DFT results

According to DFT (PBE), D023 HfAl$_{3}$ has an electronic DOS in a window of about ±0.2 eV centered on the Fermi energy of 0.283 states/eV per atom.